Compound & Functional & Nearest Al neighbor distance at the minimum-energy binding site [angstrom] & Perpendicular height over the clean surface's highest atom, in the most favorable site [angstrom] & Absolute Hirshfeld spin moment of the adatom at its most stable site [μ_B] \\
\hline
a single Hf adatom on Al(111) & r²SCAN+rVV10 & 2.46 & 1.72 & 0.00 \\